We ran transition-state theory on rev-vdW-DF2//r2SCAN+rVV10 (no better than guessing on published processes) on the initial uptake of methoxo(methyl)bis(methylcyclopentadienyl)hafnium after the inhibitor bis(dimethylamino)dimethylsilane (100 Pa; a full layer wherever it stays) on clean (111) surface of copper in comparison with amorphous SiO2 bearing 4.1 OH per square nanometer (precursor gas at 10 Pa) (remark: this method missed its lab check on sticking probabilities; first steps on ideal surfaces, not a film's selectivity; one patch of a glass that a learned potential made; the limits are for a further step that takes 1 s or no time; the reference surface relaxed to a lower form; the slab has a lower form; this approach missed its lab check on selectivity; uptake on Cu(111) may be too high; uptake on SiO2 may be too high) and found that its minimum log10 ratio of the uptake rate on Cu(111) to that on SiO2 at 150 °C is 2.9, its minimum log10 ratio of the uptake rate on Cu(111) to that on SiO2 at 250 °C is 2.1, its upper limit of the log10 uptake-rate ratio Cu(111)/SiO2 at 150 °C is 11.2 and its upper limit of the log10 uptake-rate ratio Cu(111)/SiO2 at 250 °C is 8.8.